Computed values

With DFT-LDA, we obtain for TiV2NbO8 (Cmmm) a calculated bandgap energy of 0.00 eV.